Simulation summary

Q: What does HSE06 give for the vanadium indium nitride V₂InN (P6₃/mmc, hexagonal)?
A: The density of states within about 0.2 eV of the Fermi level is 0.520 states/eV per atom.

Task: estimate the r²SCAN result for TaCu (P4/nmm).
Answer: volume 14.9 Å³/atom

Q: What does HSEsol give for Y₃Fe₂Au intermetallic (P4/mmm, tetragonal) (on the lattice of Y3Ru2Au)?
A: The magnetic moment is 0.88 μB/atom.

Task: estimate the PBEsol result for Co₈Pt intermetallic (I4/mmm, tetragonal).
Answer: lattice constant a 7.484 Å, lattice constant c 3.526 Å, density 11.21 g/cm³, mean distance to the nearest neighbour 2.414 Å, shortest distance from Pt to its first shell of neighbours 2.541 Å and longest distance from Pt to its first shell of neighbours 2.545 Å

Task: estimate the PBEsol result for AlPTe₂Se₂ (P1, triclinic).
Answer: lowest optical phonon at the zone centre (negative if imaginary) 50.33 cm⁻¹

Task: estimate the rev-vdW-DF2 result for the zirconium niobium rhenium sulfide ZrNb₂ReS₈ (P3m1, trigonal).
Answer: volume 19.6 Å³/atom

Q: What does r²SCAN give for MnCr₂GeS₆ (R3, rhombohedral) (R3 order with 25% unlike pairs)?
A: The volume is 17.9 Å³/atom.

Q: What does PBEsol give for Ba3In2As2P2 (Cm) (+1.5% biaxial strain in the (001) plane)?
A: The calculated smallest direct gap is 0.403 eV.

Q: What does PBEsol give for the potassium barium molybdenum telluride KBaMo₆Te₆ (P6̄, hexagonal)?
A: The volume is 25.4 Å³/atom.

Q: What does r2SCAN+D3(BJ) give for InSb₃S₃Te₃ (Pm, monoclinic)?
A: The mean distance from the In site to its 6 nearest neighbours is 2.843 Å.

Task: estimate the HSE06 result for Ge3SeTe2 (I4/mmm).
Answer: onset of strong absorption (10 per μm) 0.779 eV, reflectance at 589 nm 76.24 %, refractive index at 589 nm 4.456, extinction coefficient at 589 nm 6.726, refractive index at 193 nm 1.014 and extinction coefficient at 193 nm 1.264

Task: estimate the PBE+U result for MnCo₃Ge₂O₈ (Imma, orthorhombic).
Answer: lattice constant a 6.000 Å, lattice constant b 12.01 Å and lattice constant c 8.590 Å